With scalar-relativistic ωB97M-V, we obtain for an isolated pair of neutral Cu and I atoms (lowest electronic state found, relative to the separate atoms) (remark: not checked against measurements) an interaction energy (2.2 Å apart) of -2.942 eV.

With r2SCAN+rVV10, we obtain for the reaction [C6H6N]* + MoO2Cl2 → Cl* + [C6H6N]MoO2Cl at a full inhibitor layer of aniline (bound by aniline + OH* → C6H6N* + H2O; 4.3 per nm²) on amorphous InGaZnO4 with 6.9 OH per nm² (1.16 nm² cell) (remark: not checked against measurements; one patch of a glass that a learned potential made; the slab has a lower form) a reaction energy (from the separated reactants to the adsorbed products) of -0.92 eV and a reaction energy (from the separated reactants to the separated products) of -0.12 eV.

With r2SCAN-D4//ωB97X-D3(BJ), we obtain for the gas-phase dissociative electron attachment e⁻ + EtOH → C2H5 + OH⁻ (parent molecule: ethanol) (remark: not checked against measurements) a thermochemical threshold energy at 0 K of 2.06 eV.

With B3LYP-D4/C-PCM, we obtain for the TS2 structure for aqueous-phase Ga–As scission of Ga(OH)$_{2}$(H$_{2}$O)-AsH$_{2}$ (a molecular model of GaAs) by the HF$_{2}$⁻ anion (3 further explicit waters, etchant at 1 mol/L, a path on which the metal first binds the new group; at this point: H transfer) a Ga-As distance (bond to the leaving group) of 2.438 Å and a magnitude of the imaginary frequency of 497 cm-1.